{"compound": "Co2AgCu2", "space_group": "C2/m", "system": "-1% uniaxial strain along [001]", "method": "GGA-PBEsol", "net magnetic moment [μB/atom]": 0.6}